r2SCAN meta-GGA run on amorphous InGaZnO4, O atom (bonded to 1 In and 2 Ga; 3.37 Å from the defect) at interstitial H (charge +1; as a hydroxyl; nearest metals Ga at 2.3 Å, Zn at 2.5 Å, Zn at 2.5 Å, In at 2.6 Å and Zn at 2.7 Å) (remark: not checked against measurements; a learned potential made the glass; without the cell's charged background, about 0.2 eV higher per unit of positive charge; with the core hole its sign may differ) finished: initial-state contribution to the O 1s binding energy shift from the average over O atoms in the defect-free film = 0.27 eV, initial-state O 1s core-level shift (CLS) from the same atom's binding energy in the pristine structure = 0.10 eV